First-principles data

At the ωB97M-V//ωB97X-D3(BJ) level, the protonolysis reaction SiH2I2(g) + (CH3)3CNH2(g) → SiHI2NHC(CH3)3(g) + H2(g) (remark: this method missed its lab check on activation energies) shows an activation enthalpy at 298 K (from separated reactants, singlet path) of 131.6 kJ/mol.